Computed values

- Ag4SbTe (R3m): r2SCAN+rVV10 bulk modulus B_0 48 GPa
- InLi2O4Sc (I-4m2): r2SCAN meta-GGA shear modulus 68 GPa, E-modulus 170 GPa
- AsO3Sc (0001) surface (P6322): r2SCAN+rVV10 γ_surf 0.12 J/m²
- Co2CuHfInSn2Ta2 (Imm2): r2SCAN meta-GGA shear modulus 85 GPa, E-modulus 215 GPa
- Ge3MoTe3O2F16 (C2): r2SCAN+rVV10 net magnetization 0.00 μB per atom
- Au2C2Zr3 (0001) surface (R-3m): r2SCAN meta-GGA γ_surf 0.86 J/m²
- Ni5O8V2 (Immm): r2SCAN+U bulk modulus B_0 187 GPa
- In2Se4Te (I4/m): r2SCAN meta-GGA ε_elec from r2SCAN 9.05
- Mg15BeO16 (R3m): r2SCAN0 net magnetization 0.00 μB per atom
- AsGeNi (110) surface (Pmn21), no spin: r2SCAN meta-GGA γ_surf 0.89 J/m²
- BaKO6SnTa (311) surface (F-43m): r2SCAN meta-GGA (remark: may be polar) γ_surf 1.52 J/m²
- Zr5N6 (R-3m): DFT (PBEsol) theoretical density 6.28 g/cm³, decomposition energy (negative if stable) 127 meV atom⁻¹, D(E_F) 0.20 per eV per atom
- β1-AlCu3 (331) surface (Fm-3m): r2SCAN meta-GGA γ_surf 1.73 J/m²
- NiZn3 (I4/mmm), (111) surface, no spin: r2SCAN meta-GGA γ_surf 1.36 J/m²
- Al2BaIr2O7 (P63/m): the study of doping limits (r2SCAN, against HSE06's band edges) Fermi-level limit for hole doping, measured upward from the top of the valence band -1.29 eV, n-type dopability limit below the conduction-band minimum (CBM) 2.27 eV
- C5Cs (C2/m): r2SCAN+rVV10 average volume per atom 13.2 Å3/atom